## Ba₂AgP (#160)
WC results
formation energy from the elements: -0.61 eV/atom

## Pb₂CdSnTe₄ (#160)
HSE06 hybrid DFT results
remark: doubtful: it includes the strain energy of another functional's geometry
formation energy from the elements: -0.39 eV/atom

## ordered Ga₀.₇₅Al₀.₂₅As₀.₅Sb₀.₅ (#25)
r2SCAN meta-GGA results
formation energy from the elements: -0.33 eV/atom

## Ru₃InSiGe (#139)
r2SCAN meta-GGA results
formation energy from the elements: -0.31 eV/atom

## Nb3Mo3RuIr (Pmm2)
PET-OMat-S (machine-learned potential) results
formation energy from the elements: -0.17 eV/atom

## SrCdAg₅ (#119)
PET-OMat-S (machine-learned potential) results
formation energy from the elements: -0.20 eV/atom

## RuPtGa2 (P4/mmm)
r2SCAN meta-GGA results
formation energy from the elements: -0.52 eV/atom

## MgPb₄S₄Se (#12)
DFT (PBEsol) results
formation energy from the elements: -0.70 eV/atom

## AlSe (#12)
MS2 results
remark: doubtful: it includes the strain energy of another functional's geometry
formation energy from the elements: -0.77 eV/atom

## Y₃AuCu₂ (#123)
PET-MAD-S 1.6 (machine-learned potential) results
formation energy from the elements: -0.46 eV/atom

## YCu₃Ga₂ (#65)
SCAN results
remark: doubtful: it includes the strain energy of another functional's geometry
formation energy from the elements: -0.47 eV/atom

## LiBiF₄ (#141)
DFT-LDA results
remark: doubtful: it includes the strain energy of another functional's geometry
formation energy from the elements: -2.71 eV/atom

## ordered Rb₀.₅K₀.₅Se₀.₅S₀.₅ (#156)
PET-MAD-S 1.6 (machine-learned potential) results
formation energy from the elements: -1.12 eV/atom

## Ge₃Pb₅ (#215)
DFT-LDA results
formation energy from the elements: 0.28 eV/atom

## VCr₂S₆ (#162)
DFT-LDA results
remark: doubtful: it includes the strain energy of another functional's geometry
formation energy from the elements: -0.85 eV/atom

## NaZnP (P-6m2)
AM05 results
formation energy from the elements: -0.36 eV/atom